[ωB97X-D3(BJ)] gaseous SnBr3I, name: tribromoiodotin: Hirshfeld partial charge on tin = 0.40 e, net charge on each Br atom from Hirshfeld population analysis = -0.12 e, Hirshfeld partial charge on iodine = -0.04 e